Compound	Case	Theory	Maximum harmonic frequency ω_max [cm-1]
[Cu(C₄H₄O₆)(H₂O)₂]- (solvent: water)	roughly seesaw, singlet, ligand bound by 2 alcohol OH, protonated at coordinated alcohol O ×2; ligand, in any protonation state: L-tartrate	B3LYP-D4/C-PCM with no outer waters	3802